DFT results

PBEsol on rescaled r2SCAN geometries predicts that a pair of substitutional silicon (replacing copper) and interstitial nitrogen atoms in Cu (Fm3̄m) (supercell: 108 sites, separation: 1.73 Å, shared host neighbors: none, Cu neighbors of N: 5) (remark: not checked against measurements) has an E_bind (> 0 attractive, < 0 repulsive) of 0.391 eV.